formula & symmetry & theory & theoretical band gap including spin-orbit coupling [eV] & theoretical density [g/cm³] & decomposition energy (negative if stable) [meV/atom] \\
\hline
CdZn15Be16Se32 & I-4 & B3LYP & 3.51 & 4.70 & 21 \\